- Ge5Si [P-1], Al substituting for Ge (site 5 of 5), 1 in 20: PBEsol substitutional energy 0.46 eV
- stannite HgCu2GeS4 [I-42m], point defect Mo_Hg, 1 in every 4 substituted: LDA (remark: doubtful: it includes the strain energy of another functional's geometry) substitutional energy 1.25 eV
- MoVTi2C4 [R3m], point defect Mn_V, 1 in every 4 substituted: HSE06 (remark: doubtful: it includes the strain energy of another functional's geometry) substitutional energy 1.63 eV
- zincblende ZnS, point defect Te_S, 1 in every 16 substituted: r²SCAN substitutional energy 1.31 eV
- Bi2Au3KRb2 [R-3m], point defect Se_Bi, 1 in every 8 substituted: PBEsol (remark: doubtful) substitutional energy -0.57 eV
- Al7Ti [P2/m], point defect Ta_Ti, 1 in every 4 substituted: HSE06 substitutional energy 0.32 eV
- RhSi3As2 [P1], point defect Pd_Rh (site 2 of 2), 1 in every 6 substituted: r²SCAN substitutional energy 1.07 eV
- Ni4Ti3 [R-3], point defect La_Ti, 1 in every 12 substituted: PET-OMat-S (machine-learned potential) substitutional energy 1.25 eV
- V3Ta2TiC3 [P3m1], point defect Mn_V (site 1 of 3), 1 in every 12 substituted: r²SCAN substitutional energy 0.67 eV
- Y2GeMoO8 [I-4], point defect In_Ge, 1 in every 4 substituted: mBEEF (remark: doubtful: it includes the strain energy of another functional's geometry) substitutional energy 3.37 eV
- Al6CuNi2Pt3 [P2/m], point defect Au_Ni, 1 in every 4 substituted: HSE06 substitutional energy 0.86 eV
- Sn3Hf5 [P63/mcm], point defect Nb_Hf (8-fold site), 1 in every 20 substituted: HSE06 substitutional energy -0.03 eV